First-principles data

crystal, symmetry, system, theory, remark, distance between the Ni-Al neighbours that the load stretches most (at 21% shear strain) [Å], distance between the Ni-Al neighbours that the load stretches most (at 24.5% shear strain) [Å], distance between the Ni-Al neighbours that the load stretches most (at 28% shear strain) [Å], distance between the Ni-Al neighbours that the load stretches most (at 31.5% shear strain) [Å]
cubic nickel monoaluminide, "Pm-3m, No. 221", "(110)[001] shear with a fixed superimposed hydrostatic pressure of 8 GPa, other stresses relaxed to their hydrostatic values, stress and strain in excess of the hydrostatic preload", r2SCAN, past the first instability in r2SCAN, 2.764, 2.826, 2.888, 2.950